DFT results

Within r2SCAN, LiZnAcF6 (P312) is found to have a minimum lithium–fluorine bond distance d_min of 2.02 Å, a minimum zinc–fluorine bond distance d_min of 2.02 Å and a minimum actinium–fluorine bond distance d_min of 2.44 Å. Within r2SCAN, monoclinic CuNi (C2/m) is found to have a smallest copper–copper separation d_min of 2.44 Å and a smallest nickel–nickel separation d_min of 2.44 Å. AgZrTeO6 (C2/c) was studied in r2SCAN, where its minimum tellurium–oxygen bond distance d_min equals 1.90 Å, its minimum zirconium–oxygen bond distance d_min equals 2.04 Å and its minimum silver–oxygen bond distance d_min equals 2.15 Å. Within r2SCAN+U, orthorhombic MnK2O4 (Pnma) is found to have a minimum manganese–oxygen bond distance d_min of 1.63 Å and a minimum potassium–oxygen bond distance d_min of 2.69 Å.